Computed values

NiAgAl2 [Imm2] | DFT-LDA (remark: doubtful: it includes the strain energy of another functional's geometry) | formation energy: -0.23 eV/atom
CuAsSe [P2_1/m] | HSE06 hybrid DFT (remark: doubtful: it includes the strain energy of another functional's geometry) | formation energy: 0.07 eV/atom
BaHSeI [P6_3mc] | PBEsol+D3(BJ) (remark: doubtful: it includes the strain energy of another functional's geometry) | formation energy: -1.30 eV/atom
HfZr2Pt2NiAl3 [Imm2] | DFT (PBEsol) | formation energy: -0.93 eV/atom
ZrNi3Ge2Si2 [Pm] | optB88-vdW (remark: doubtful: it includes the strain energy of another functional's geometry) | formation energy: -0.29 eV/atom
ScInSe3 [R3m] | r2SCAN+rVV10 (remark: doubtful: it includes the strain energy of another functional's geometry) | formation energy: -1.30 eV/atom
HgZn3Se3Te [P3m1] | PET-OMat-S (machine-learned potential) | formation energy: -0.49 eV/atom
WAs2 [Cmc2_1] | HSE06 hybrid DFT (remark: doubtful: it includes the strain energy of another functional's geometry) | formation energy: -0.08 eV/atom
GaAl6NSb6 [Cm] | r2SCAN meta-GGA | formation energy: -0.24 eV/atom
LaAs [Pm-3m] | MACE-MPA-0 (machine-learned potential) | formation energy: -1.23 eV/atom; vs measured: LaAs (NaCl structure, Fm-3m): formation enthalpy -1.58 eV/atom
TlPtSbO6 [P312] | DFT (PBEsol) | formation energy: -1.02 eV/atom
Ag5Al2 [I4/mmm] | optB88-vdW | formation energy: -0.05 eV/atom
WNb [Cmmm] | AM05 (remark: doubtful: it includes the strain energy of another functional's geometry) | formation energy: -0.05 eV/atom
In2Sc3Ga2N7 [I4mm] | vdW-DF-C09 (remark: doubtful: it includes the strain energy of another functional's geometry) | formation energy: -1.11 eV/atom
Na2BrI [P4/mmm] | SevenNet-l3i5 (machine-learned potential) | formation energy: -1.49 eV/atom
Ag2ZnSnS2Te2 [Aem2] | DFT-LDA (remark: doubtful: it includes the strain energy of another functional's geometry) | formation energy: -0.15 eV/atom